First-principles data

When Dy6Ni16Si7 (Pmm2) is calculated with r2SCAN (remark: 4f moments left out), the magnetization M is 0.00 Bohr magnetons per atom.